ordered In$_{0.1}$Ga$_{0.1}$Al$_{0.8}$P (space group #6) by PET-OMat-S (machine-learned potential) => arithmetic mean of the Voigt and Reuss shear moduli 45.48 GPa, E$_{Hill}$ 114.5 GPa, highest zone-center phonon frequency of the computed cell 462.4 cm-1, mixing energy relative to GaAl$_4$P$_5$ and InAl$_4$P$_5$ in the R3m structure -1.040 meV per atom, ν$_{VRH}$ 0.258, empirical-model Hv 6.868 GPa
CuPt-ordered In$_{0.5}$Ga$_{0.5}$Sb (space group #160) by SevenNet-l3i5 (machine-learned potential) => arithmetic mean of the Voigt and Reuss shear moduli 14.52 GPa, E$_{Hill}$ 37.85 GPa, elastic tensor component C$_{11}$ 55.77 GPa, elastic tensor component C$_{12}$ 23.72 GPa, elastic tensor component C$_{13}$ 19.62 GPa, elastic tensor component C$_{33}$ 51.98 GPa
MnNi3Ti2O8 (space group R-3m) by rigid-ion Morse (force field) => arithmetic mean of the Voigt and Reuss shear moduli 76.76 GPa, E$_{Hill}$ 198.8 GPa, highest zone-center phonon frequency of the computed cell 825.5 cm-1, mixing energy relative to Ni$_2$TiO$_4$ and Mn$_2$TiO$_4$ in the Fd$\bar{3}$m structure 9.497 meV per atom, ν$_{VRH}$ 0.295, longitudinal sound velocity v$_l$ (polycrystalline) 7.285 km s⁻¹
Bi$_2$Ni$_2$HfSr (space group #160) by SevenNet-l3i5 (machine-learned potential) => arithmetic mean of the Voigt and Reuss shear moduli 19.80 GPa, E$_{Hill}$ 51.09 GPa, elastic tensor component C$_{11}$ 98.77 GPa, elastic tensor component C$_{12}$ 45.93 GPa, elastic tensor component C$_{13}$ 36.07 GPa, elastic tensor component C$_{33}$ 30.50 GPa
GaInCdO$_4$ (space group #74) by DFT (PBE) => arithmetic mean of the Voigt and Reuss shear moduli 49.61 GPa, E$_{Hill}$ 132.8 GPa, mixing energy relative to CdIn$_2$O$_4$ and CdGa$_2$O$_4$ in the Fd$\bar{3}$m structure 16.88 meV per atom
MgBi2O6 (space group P42/mnm) by DFT (PBEsol) => arithmetic mean of the Voigt and Reuss shear moduli 63.58 GPa, E$_{Hill}$ 164.6 GPa, elastic tensor component C$_{11}$ 162.7 GPa, elastic tensor component C$_{12}$ 112.9 GPa, elastic tensor component C$_{13}$ 99.27 GPa, elastic tensor component C$_{33}$ 279.0 GPa
AgPd$_2$Ti (space group #59) by EAM (force field) => arithmetic mean of the Voigt and Reuss shear moduli 35.82 GPa, E$_{Hill}$ 99.21 GPa
TiHf$_5$C$_6$ (space group #12) by PET-MAD-S 1.6 (machine-learned potential) => arithmetic mean of the Voigt and Reuss shear moduli 176.5 GPa, E$_{Hill}$ 418.3 GPa
ordered Zn$_{0.25}$Cd$_{0.75}$S$_{0.25}$Se$_{0.25}$Te$_{0.5}$ (space group #25) by MACE-MPA-0 (machine-learned potential) => arithmetic mean of the Voigt and Reuss shear moduli 15.53 GPa, E$_{Hill}$ 41.58 GPa, highest zone-center phonon frequency of the computed cell 241.8 cm-1, mixing energy relative to Cd$_4$SSeTe$_2$ and Zn$_4$SSeTe$_2$ in the Pmm2 structure 4.690 meV per atom, ν$_{VRH}$ 0.339, longitudinal sound velocity v$_l$ (polycrystalline) 3.491 km s⁻¹
SnCaTe$_2$ (space group #123) by DFT (LDA) => arithmetic mean of the Voigt and Reuss shear moduli 26.32 GPa, E$_{Hill}$ 66.89 GPa, ν$_{VRH}$ 0.271, longitudinal sound velocity v$_l$ (polycrystalline) 3.879 km s⁻¹, transverse elastic wave velocity in the polycrystal 2.175 km s⁻¹, Debye temperature from elastic constants 229.7 K
MoW$_2$C$_3$ (space group #8) by SevenNet-l3i5 (machine-learned potential) => arithmetic mean of the Voigt and Reuss shear moduli 175.0 GPa, E$_{Hill}$ 456.3 GPa, ν$_{VRH}$ 0.304, longitudinal sound velocity v$_l$ (polycrystalline) 6.886 km s⁻¹, transverse elastic wave velocity in the polycrystal 3.656 km s⁻¹, Debye temperature from elastic constants 554.4 K
ordered CdS$_{0.5}$Se$_{0.5}$ (space group #115) by PET-OMat-S+D3(BJ) (machine-learned potential) => arithmetic mean of the Voigt and Reuss shear moduli 15.20 GPa, E$_{Hill}$ 41.67 GPa, elastic tensor component C$_{11}$ 80.28 GPa, elastic tensor component C$_{12}$ 32.95 GPa, elastic tensor component C$_{13}$ 47.89 GPa, elastic tensor component C$_{33}$ 64.82 GPa
Sn$_8$AuNi (space group #21) by PET-OMat-S (machine-learned potential) => arithmetic mean of the Voigt and Reuss shear moduli 15.72 GPa, E$_{Hill}$ 42.65 GPa
NiIrSi$_2$ (space group #25) by MACE-MPA-0 (machine-learned potential) => arithmetic mean of the Voigt and Reuss shear moduli 69.92 GPa, E$_{Hill}$ 185.1 GPa, ν$_{VRH}$ 0.324
ordered Mg$_{0.5}$Zn$_{0.5}$SiO$_3$ (space group #15) by rigid-ion Morse (force field) => arithmetic mean of the Voigt and Reuss shear moduli 57.56 GPa, E$_{Hill}$ 144.1 GPa, highest zone-center phonon frequency of the computed cell 1005 cm-1, ν$_{VRH}$ 0.251, longitudinal sound velocity v$_l$ (polycrystalline) 6.923 km s⁻¹, transverse elastic wave velocity in the polycrystal 3.990 km s⁻¹
ordered In$_{0.25}$Ga$_{0.75}$P$_{0.75}$Sb$_{0.125}$As$_{0.125}$ (space group #1) by GFN1-xTB (tight binding) => arithmetic mean of the Voigt and Reuss shear moduli 31.76 GPa, E$_{Hill}$ 82.67 GPa, highest zone-center phonon frequency of the computed cell 347.4 cm-1, mixing energy relative to InGa$_3$P$_3$As and InGa$_3$P$_3$Sb in the P1 structure -1.529 meV per atom, ν$_{VRH}$ 0.302, empirical-model Hv 4.795 GPa
ordered Sr$_{0.25}$Ca$_{0.75}$ (space group #221) by SevenNet-l3i5 (machine-learned potential) => arithmetic mean of the Voigt and Reuss shear moduli 6.58 GPa, E$_{Hill}$ 17.06 GPa, ΔH$_{mix}$ from the Fm$\bar{3}$m end members Sr and Ca 13.29 meV per atom, ν$_{VRH}$ 0.295, longitudinal sound velocity v$_l$ (polycrystalline) 3.451 km s⁻¹, transverse elastic wave velocity in the polycrystal 1.860 km s⁻¹
LaAsI$_6$ (space group #146) by PET-OMat-S+D3(BJ) (machine-learned potential) => arithmetic mean of the Voigt and Reuss shear moduli 5.95 GPa, E$_{Hill}$ 15.17 GPa, highest zone-center phonon frequency of the computed cell 169.7 cm-1, mixing energy relative to LaI$_3$ and AsI$_3$ in the R$\bar{3}$ structure 13.22 meV per atom, ν$_{VRH}$ 0.274
Rh$_3$Ru (space group #221) by PET-OMAD-S (machine-learned potential) => arithmetic mean of the Voigt and Reuss shear moduli 187.6 GPa, E$_{Hill}$ 462.3 GPa, ΔH$_{mix}$ from the Fm$\bar{3}$m end members Ru and Rh 17.32 meV per atom, ν$_{VRH}$ 0.232, longitudinal sound velocity v$_l$ (polycrystalline) 6.517 km s⁻¹, transverse elastic wave velocity in the polycrystal 3.849 km s⁻¹
CoAuSe4 (space group P21/c) by SevenNet-l3i5 (machine-learned potential) => arithmetic mean of the Voigt and Reuss shear moduli 17.43 GPa, E$_{Hill}$ 48.69 GPa, ν$_{VRH}$ 0.397, longitudinal sound velocity v$_l$ (polycrystalline) 3.572 km s⁻¹, transverse elastic wave velocity in the polycrystal 1.478 km s⁻¹, Debye temperature from elastic constants 184.0 K
ordered Sc$_{0.5}$In$_{0.5}$N (space group #8) by PET-MAD-S 1.6+D3(BJ) (machine-learned potential) => arithmetic mean of the Voigt and Reuss shear moduli 123.7 GPa, E$_{Hill}$ 307.9 GPa, ν$_{VRH}$ 0.245, longitudinal sound velocity v$_l$ (polycrystalline) 7.439 km s⁻¹, transverse elastic wave velocity in the polycrystal 4.325 km s⁻¹, Debye temperature from elastic constants 627.7 K
ordered LaTa$_{0.5}$Nb$_{0.5}$O$_4$ (space group #3) by MACE-MPA-0 (machine-learned potential) => arithmetic mean of the Voigt and Reuss shear moduli 54.73 GPa, E$_{Hill}$ 144.2 GPa, highest zone-center phonon frequency of the computed cell 744.6 cm-1, ν$_{VRH}$ 0.317, longitudinal sound velocity v$_l$ (polycrystalline) 5.535 km s⁻¹, transverse elastic wave velocity in the polycrystal 2.864 km s⁻¹
ordered Ba$_{0.5}$Sr$_{0.5}$Zr$_{0.5}$Ti$_{0.5}$O$_3$ (space group #6) by rigid-ion Morse (force field) (remark: doubtful) => arithmetic mean of the Voigt and Reuss shear moduli 95.38 GPa, E$_{Hill}$ 241.5 GPa, highest zone-center phonon frequency of the computed cell 900.9 cm-1, ν$_{VRH}$ 0.266, longitudinal sound velocity v$_l$ (polycrystalline) 7.269 km s⁻¹, transverse elastic wave velocity in the polycrystal 4.104 km s⁻¹
cubic vacancy-ordered double perovskite SnRb$_2$I$_6$ by DFT (PBE) (remark: doubtful) => arithmetic mean of the Voigt and Reuss shear moduli 2.96 GPa, E$_{Hill}$ 8.03 GPa, elastic tensor component C$_{11}$ 10.79 GPa, elastic tensor component C$_{12}$ 8.43 GPa, elastic tensor component C$_{44}$ 5.39 GPa, ν$_{VRH}$ 0.355